Computed values

Crystal & System & Method & Remark & Result \\
\hline
6-atom copper cluster on the (110) surface of tantalum & lowest-lying isomer found, unreacted with the support & RPBE & the same calculation in r2SCAN+rVV10 missed its lab check & binding energy per atom relative to isolated adatoms (positive = bound) 0.04 eV; detachment energy of one atom to an isolated adatom 0.10 eV; E$_{form}$ per atom (vs. bulk metal) -0.26 eV; E$_{b}$/n relative to isolated gas-phase atoms (positive = bound) 3.30 eV; fragmentation energy, N → 4 + 2 atoms, both fragments adsorbed 0.01 eV; fragmentation energy, N → 3 + 3 atoms, both fragments adsorbed 0.00 eV \\
SnO$_{2}$ (space group P42/mnm) with 3.12% of the Sn atoms replaced by Ce (8.6×10²⁰ cm⁻³) & neutral dopants arranged periodically, fixed undoped r2SCAN cell, without spin-orbit interaction & HSE06 on r2SCAN geometries & not checked against measurements & CB velocity ratio (doped/undoped, corrected for zone folding, at the E$_{F}$ expected for 1 e⁻ per dopant) 0.89; retained spectral weight (unfolded conduction band, at the level for 1 electron/dopant) 76 %; Ce contribution to the conduction band at the energy reached by filling it with one electron per dopant 11 %; fraction of the conduction band on the replaced host atom prior to doping, at the filling level for one electron per dopant 1.8 % \\